Simulation summary

[spin-polarised G₀W₀@r2SCAN+U] cubic Ni4CoGeO8 (space group No. 216), start: r²SCAN+U: energy separation from the CBM up to the lowest empty d state in one-shot GW on r2SCAN+U = 0.00 eV
[spin-polarised G₀W₀@r2SCAN+U] tetragonal Li2FeVO4 (space group No. 119), start: r²SCAN+U: energy separation from the CBM up to the lowest empty d state in one-shot GW on r2SCAN+U = 0.00 eV
[spin-polarised G₀W₀@r2SCAN+U] monoclinic Cr3Mo2O12 (space group No. 8), start: r²SCAN+U: energy separation from the CBM up to the lowest empty d state in one-shot GW on r2SCAN+U = 0.00 eV
[spin-polarised G₀W₀@r2SCAN+U] Cu2Cd3O5 (space group C2/c), start: r²SCAN+U: energy separation from the CBM up to the lowest empty d state in one-shot GW on r2SCAN+U = 1.81 eV